With HSE06, we obtain for Sc₂Br₂Cl (C2/m) a computed bandgap energy of 1.2 eV.

With r2SCAN, we obtain for Zr₆MnGe₂ (P6̄2m) a formation enthalpy of -0.5 eV per atom.